Q: What does binary-encounter-Bethe (BEB) theory on G0W0 levels//ωB97X-D3(BJ) give for gaseous SO2Cl2 (name: sulfuryl chloride) (remark: not checked against measurements)?
A: The electron energy at the peak of the ionization cross section is 84 eV.

Q: What does binary-encounter-Bethe (BEB) theory on G0W0 levels//ωB97X-D3(BJ) give for gaseous Te(NH2)(NEtMe) (name: amido(ethylmethylamido)tellurium) (remark: not checked against measurements)?
A: The electron energy at the peak of the ionization cross section is 68 eV.

Task: estimate the binary-encounter-Bethe (BEB) theory on G0W0 levels//ωB97X-D3(BJ) result for gaseous Ga(NHMe)3 (name: tris(methylamido)gallium) (remark: not checked against measurements).
Answer: electron energy at the peak of the ionization cross section 76 eV

Task: estimate the binary-encounter-Bethe (BEB) theory on G0W0 levels//ωB97X-D3(BJ) result for gaseous MgCp(SiMe3) (name: (cyclopentadienyl)(trimethylsilyl)magnesium) (remark: not checked against measurements).
Answer: electron energy at the peak of the ionization cross section 65 eV

Q: What does binary-encounter-Bethe (BEB) theory on G0W0 levels//ωB97X-D3(BJ) give for gaseous C2F5CH=CH2 (name: 3,3,4,4,4-pentafluoro-1-butene) (remark: not checked against measurements)?
A: The electron energy at the peak of the ionization cross section is 105 eV.

Task: estimate the binary-encounter-Bethe (BEB) theory on G0W0 levels//ωB97X-D3(BJ) result for gaseous Sn(hmds)2 (name: bis(bis(trimethylsilyl)amido)tin) (remark: not checked against measurements).
Answer: electron energy at the peak of the ionization cross section 68 eV

Q: What does binary-encounter-Bethe (BEB) theory on G0W0 levels//ωB97X-D3(BJ) give for gaseous GaMe2(NH2) (name: amidodimethylgallium) (remark: not checked against measurements)?
A: The electron energy at the peak of the ionization cross section is 74 eV.

Q: What does binary-encounter-Bethe (BEB) theory on G0W0 levels//ωB97X-D3(BJ) give for gaseous BCl2(O2CH) (name: dichloro(formato)borane) (remark: not checked against measurements)?
A: The electron energy at the peak of the ionization cross section is 82 eV.

Q: What does binary-encounter-Bethe (BEB) theory on G0W0 levels//ωB97X-D3(BJ) give for gaseous SnH3(vinyl) (name: trihydrido(vinyl)tin) (remark: not checked against measurements)?
A: The electron energy at the peak of the ionization cross section is 62 eV.

Q: What does binary-encounter-Bethe (BEB) theory on G0W0 levels//ωB97X-D3(BJ) give for gaseous tBuI (name: tert-butyl iodide) (remark: not checked against measurements)?
A: The electron energy at the peak of the ionization cross section is 65 eV.

Task: estimate the binary-encounter-Bethe (BEB) theory on G0W0 levels//ωB97X-D3(BJ) result for gaseous SnMe(OH)3 (name: trihydroxo(methyl)tin) (remark: not checked against measurements).
Answer: electron energy at the peak of the ionization cross section 82 eV

Task: estimate the binary-encounter-Bethe (BEB) theory on G0W0 levels//ωB97X-D3(BJ) result for gaseous SiMeEt (name: ethyl(methyl)silicon) (remark: not checked against measurements).
Answer: electron energy at the peak of the ionization cross section 64 eV